Simulation summary

Formula  Functional  Total energy change from the initial state [eV]
Si: the Si(001) surface with 2 As, 1 P and 1 H added, structure 05d1f7  Ours   (PBEsol)  0.43
HfO2: monoclinic HfO2 with 1 F and 2 H added, in charge state +1, structure ae40cb  Ours   (PBEsol)  -0.43